Computed values

Formula; Space group; System; Method; Remark; Minimum optical phonon frequency ω_min at the Γ point (imaginary modes negative) [1/cm]
InB3P2Sb2; Pm; -; MACE-MPA-0 (machine-learned potential); -; 51.30
BaSrTi2O6 (BST 50/50); Amm2; -; DFT (r2SCAN); -; -61.97
TaWCSi; R3m; -; PET-OMat-S (machine-learned potential); -; 127.4
TaNb2TiC4; P2/m; +1.2% strain applied along the [010] axis; DFT-PBEsol; -; 130.2
MoWS2Se2; P-6m2; +1% (0001) biaxial strain; PBE+D3(BJ); -; 28.64
Zn3Cd5S7Se; P3m1; -; Stillinger-Weber (force field); -; 31.15
SnCdO2; P4mm; -; DFT (LDA); -; 115.8
SnSi9; I-4m2; -; PET-MAD-S 1.6 (machine-learned potential); -; 78.41
Al5InN2As4; Pmm2; -; SevenNet-l3i5 (machine-learned potential); doubtful: it relaxed to a cell whose proportions differ from the given one's by over 8%; 46.93
RuCo2Si; Fm-3m; -; DFT (LDA); doubtful; 78.40
CdZnS2; P4/mmm; -; DFT-PBEsol; -; -59.74
PbSiC2; P-4m2; -; PET-OMAD-S (machine-learned potential); -; 183.5